Computed values

| Formula | Space group | Method | Computed band gap [eV] |
|---|---|---|---|
| Li4Ni3O3F4 | I4/mmm | r2SCAN+U | 3.50 |